DFT results

Crystal & Theory & Remark & Result \\
\hline
amorphous Si78B16Na6 oxide & r2SCAN with HSE06's shift & a learned potential made the glass & calculated optical band gap (Tauc) 7.91 eV; RI at 633 nm 1.469 \\
amorphous gallium-germanium-arsenic-tellurium (13 at.% Ga, 5 at.% Ge, 13 at.% As and 69 at.% Te) & r2SCAN with HSE06's shift & a learned potential made the glass; this method failed a lab check: Tauc gap, between like materials & calculated optical band gap (Tauc) 0.747 eV \\
amorphous (Hf$_{0.5}$Ti$_{0.5}$)O$_2$ & r2SCAN with HSE06's shift & a learned potential made the glass & calculated optical band gap (Tauc) 4.20 eV; RI at 633 nm 2.251 \\
amorphous Hf$_{23.6}$La$_{9.5}$Zr$_5$O$_{42.7}$N$_{19.2}$ & r2SCAN with HSE06's shift & a learned potential made the glass & calculated optical band gap (Tauc) 3.53 eV; RI at 633 nm 2.316 \\
amorphous Si-Al-Ti-O (cation ratio Si:Al:Ti = 64:20:16) & r2SCAN with HSE06's shift & a learned potential made the glass & calculated optical band gap (Tauc) 4.59 eV; RI at 633 nm 1.611 \\
amorphous tin-arsenic-antimony-tellurium (15 at.% Sn, 22 at.% As, 27 at.% Sb and 36 at.% Te) & r2SCAN with HSE06's shift & a learned potential made the glass; this method failed a lab check: Tauc gap, between like materials & calculated optical band gap (Tauc) 0.295 eV \\
amorphous Hf64Sc36 oxide & r2SCAN with HSE06's shift & a learned potential made the glass & calculated optical band gap (Tauc) 5.42 eV; RI at 633 nm 2.090 \\
amorphous Si-Sr-P-O (cation ratio Si:Sr:P = 68:26:6) & r2SCAN with HSE06's shift & a learned potential made the glass & calculated optical band gap (Tauc) 6.47 eV; RI at 633 nm 1.549 \\
amorphous Hf-Al-Sc-O (cation ratio Hf:Al:Sc = 43:38:19) & r2SCAN with HSE06's shift & a learned potential made the glass & calculated optical band gap (Tauc) 5.72 eV; RI at 633 nm 1.971 \\
amorphous Si$_{27}$Zr$_9$O$_{48}$N$_{16}$ & r2SCAN with HSE06's shift & a learned potential made the glass & calculated optical band gap (Tauc) 4.20 eV; RI at 633 nm 1.786 \\
amorphous Hf-Al-O (cation ratio Hf:Al = 60:40) & r2SCAN with HSE06's shift & a learned potential made the glass & calculated optical band gap (Tauc) 5.60 eV; RI at 633 nm 1.982 \\
amorphous gallium-antimony-tellurium (8 at.% Ga, 48 at.% Sb and 44 at.% Te) & r2SCAN with HSE06's shift & a learned potential made the glass; this method failed a lab check: Tauc gap, between like materials & calculated optical band gap (Tauc) 0.422 eV \\
amorphous Si61B32Zn7 oxide & r2SCAN with HSE06's shift & a learned potential made the glass & calculated optical band gap (Tauc) 6.81 eV; RI at 633 nm 1.474 \\
amorphous Zr48Si22Ti18Hf12 oxide & r2SCAN with HSE06's shift & a learned potential made the glass & calculated optical band gap (Tauc) 4.45 eV; RI at 633 nm 2.071 \\
amorphous In38Sn24Al21Si17 oxide & r2SCAN with HSE06's shift & a learned potential made the glass & calculated optical band gap (Tauc) 3.09 eV; RI at 633 nm 1.880 \\
amorphous Si38Te32Se30 & r2SCAN with HSE06's shift & a learned potential made the glass; this method failed a lab check: Tauc gap, between like materials & calculated optical band gap (Tauc) 1.75 eV \\
amorphous Al$_{41.3}$O$_{52.3}$N$_{6.5}$ & r2SCAN with HSE06's shift & a learned potential made the glass & calculated optical band gap (Tauc) 4.96 eV; RI at 633 nm 1.729 \\
amorphous indium-silicon-tellurium (19 at.% In, 38 at.% Si and 43 at.% Te) & r2SCAN with HSE06's shift & a learned potential made the glass; this method failed a lab check: Tauc gap, between like materials & calculated optical band gap (Tauc) 0.447 eV \\
amorphous Y68Zr18Ta14 oxide & r2SCAN with HSE06's shift & a learned potential made the glass & calculated optical band gap (Tauc) 5.14 eV; RI at 633 nm 2.037 \\
amorphous Hf65Ga35 oxide & r2SCAN with HSE06's shift & a learned potential made the glass & calculated optical band gap (Tauc) 5.24 eV; RI at 633 nm 2.023 \\
amorphous Al-Y-Sr-O (cation ratio Al:Y:Sr = 62:25:13) & r2SCAN with HSE06's shift & a learned potential made the glass & calculated optical band gap (Tauc) 5.53 eV; RI at 633 nm 1.754 \\
amorphous Sb27Ga17Ge6Te50 & r2SCAN with HSE06's shift & a learned potential made the glass; this method failed a lab check: Tauc gap, between like materials & calculated optical band gap (Tauc) 0.689 eV \\
amorphous arsenic-antimony-phosphorus-selenium (50 at.% As, 5 at.% Sb, 7 at.% P and 38 at.% Se) & r2SCAN with HSE06's shift & a learned potential made the glass; this method failed a lab check: Tauc gap, between like materials & calculated optical band gap (Tauc) 1.08 eV \\
amorphous Ti-doped Ta$_2$O$_5$ (20 cation % Ti) & r2SCAN with HSE06's shift & a learned potential made the glass & calculated optical band gap (Tauc) 4.50 eV; RI at 633 nm 2.121 \\